DFT results

At the hybrid DFT (HSE06) level, a C interstitial (C_{i}) in monoclinic ZrO2 [P2_1/c] (net magnetization 0 μB (q = 0), 1 μB (q = -1), metastable geometry for q = 0) (remark: one charge is never the lowest (negative U); such barriers missed their lab check, and real ones can be far lower) shows a Marcus barrier for conduction-band electron capture by the 0 charge state of 0.00 eV.
According to hybrid DFT (HSE06), the Ca-vacancy pair (Ca_{Ga}–V_{O}) in monoclinic Ga2O3 (mean bond lengths 1.91 Å to the 3 Ga neighbours of the O site and 2.00 Å to the 6 O neighbours of the Ga site, net magnetization 1 μB at charge +2 and 0 μB at charge +1, metastable configuration of charge +2) (remark: from an extrapolated curve; such barriers missed their lab check, and real ones can be far lower) has a Marcus barrier for conduction-band electron capture by the +2 charge state of 1.81 eV.
According to hybrid DFT (HSE06), the B-S pair (B_{Si}–S_{Si}) in Si (M_tot = 0 μ_B at q = +1, M_tot = 1 μ_B at q = 0) (remark: such barriers missed their lab check, and real ones can be far lower) has a Marcus barrier for conduction-band electron capture by the +1 charge state of 0.36 eV.
According to DFT (r2SCAN), the C-vacancy pair (C_{Si}–V_{O}) in alpha-quartz SiO2 [P3_221] (net magnetization 0 μB (q = -2), 1 μB (q = -3), metastable geometry for q = -2) (remark: it has rearranged away from the named sites; an unsure charge correction; one vibration describes it poorly; from an extrapolated curve; such barriers missed their lab check, and real ones can be far lower) has a Marcus barrier for conduction-band electron capture by the -2 charge state of 0.61 eV.